| compound | symmetry | system | method | remark | result | observed |
|---|---|---|---|---|---|---|
| HfTi3Si2Ge2 | Pm, No. 6 | under uniaxial strain of -1.2% in the [100] direction | PBE | - | longest Ti–neighbour distance in the first coordination sphere 2.943 Å; avg. transverse strain εT 0.291 % | - |
| NbRu2Al | Fm-3m | - | r2SCAN | - | DOS within ~0.2 eV of EF 0.041 states/eV per atom; polycrystalline shear modulus in the Voigt-Reuss-Hill approximation 133.3 GPa; aggregate Young's modulus Y (VRH) 339.0 GPa; elastic stiffness constant C11 436.3 GPa; elastic stiffness constant C12 152.3 GPa; elastic stiffness constant C44 127.8 GPa | - |
| ZrPtGe2 | Pmc2_1, No. 26 | - | LDA (VWN) | - | calculated energy band gap 0.00 eV | - |
| half-Heusler NbCoSb | F-43m | - | PBEsol | doubtful: the average over energy may be far from the value at the Fermi level itself, and can even change the other way | DOS within ~0.2 eV of EF 1.533 states/eV per atom | - |
| TiTaWCo9 | P3m1, No. 156 | +2.4% uniaxial deformation along [0001], cell otherwise fixed | r2SCAN | - | ⟨dNN⟩ 2.512 Å; shortest bond length from Co to its first coordination sphere 2.503 Å; longest Co–neighbour distance in the first coordination sphere 2.591 Å | - |
| LiInO2 | R-3m, No. 166 | +1.5% uniaxial deformation along [0001], cell otherwise fixed | PBE | - | calculated smallest direct gap 2.514 eV | - |
| Zn4TeSSe2 | Pm, No. 6 | - | PBEsol | - | enthalpy of formation -0.60 eV per atom | - |
| In3GaSe3S | P3m1 | - | MACE-MPA-0+D3(BJ) (machine-learned potential) | without LO-TO splitting | maximum zone-center phonon frequency (no LO-TO splitting) 280 cm-1 | - |
| PtSnS | P213 | +3.38% shear strain between [110] and [001] | PBEsol | doubtful | hole effective mass (harmonic mean over directions) 0.334 m_e | - |
| Pd2Ni2GeSi3 | Pm | - | SevenNet-0 (machine-learned potential) | doubtful: it relaxed to a cell whose proportions differ from the given one's by over 8% | K0 150 GPa | - |
| NbRuN2Br2 | P-6m2 | - | PET-OMat-S (machine-learned potential) | doubtful: it relaxed to a cell whose proportions differ from the given one's by over 8% | polycrystalline shear modulus in the Voigt-Reuss-Hill approximation 22.37 GPa; aggregate Young's modulus Y (VRH) 59.09 GPa; elastic stiffness constant C11 185.2 GPa; elastic stiffness constant C12 70.15 GPa; elastic stiffness constant C13 11.47 GPa; elastic stiffness constant C33 52.91 GPa | - |
| Ge2HfSnO6 | I4/m, No. 87 | - | MACE-MPA-0 (machine-learned potential) | - | enthalpy of formation -1.88 eV per atom | - |
| CrF2 | P21/c | -1.2% biaxial strain in the (100) plane | r2SCAN0 | - | maximum atom-resolved spin moment 3.788 μ_B | unstrained CrF2 (distorted rutile, P21/c): ordered moment 4 μB (for Cr) |
| NbO2 | - | sheet | r2SCAN | - | E_vac − EF 7.15 eV | - |
| Ba2FeNbO6 | P4/mmm | +1.6% biaxial strain in the (001) plane | PBEsol | - | calculated energy band gap 0.00 eV | - |
| BaWO4 | I4_1/a, No. 88 | under 6 GPa pressure | r2SCAN | - | lattice parameter along the a axis 5.531 Å; lattice constant c 12.19 Å; mass density 6.858 g/cm^3; ⟨dNN⟩ 1.924 Å; ⟨d⟩ from the Ba site to its 8 NNs 2.678 Å | BaWO4 (H0_4 type, tetragonal, I41/a) at ambient pressure: a = 5.6, c = 12.639 Å (X-ray diffraction); BaWO4 (tetragonal, I41/a) at ambient pressure: density 6.4 g/cm³ |
| Ir4SiGe | P-6m2, No. 187 | - | revPBE | doubtful: it includes the strain energy of another functional's geometry | enthalpy of formation -0.11 eV per atom | - |
| BaCdW2O8 | I-4, No. 82 | - | LDA | - | V/N 13.8 Å³/atom | - |
| PbSi3CGe3 | R3m, No. 160 | under 3 GPa pressure | SCAN | - | DOS within ~0.2 eV of EF 0.140 states/eV per atom | - |
| SnGeSi | Cm, No. 8 | +2.4% isotropic strain within the (100) plane | PBE | - | longest Sn–neighbour distance in the first coordination sphere 2.813 Å; out-of-plane strain ε⊥ for the (100) orientation -1.574 % | - |
| HfZrTi2W8 | P3m1, No. 156 | - | PBE | - | lattice parameter along the a axis 5.383 Å; lattice constant c 8.613 Å; mass density 14.11 g/cm^3; ⟨dNN⟩ 2.789 Å; shortest bond length from Hf to its first coordination sphere 3.130 Å; longest Hf–neighbour distance in the first coordination sphere 3.290 Å | - |
| tetragonal BaC2 | I4/mmm, No. 139 | - | HSE06@PBE | - | calculated energy band gap 2.80 eV | - |
| cubic SrSnO3 | Pm-3m | +2% uniaxial strain along [111] | TPSS | - | effective mass of electrons 0.19 m_e | - |
| Ga3Zn | Pm-3m, No. 221 | - | SevenNet-l3i5 (machine-learned potential) | - | V/N 18.1 Å³/atom | - |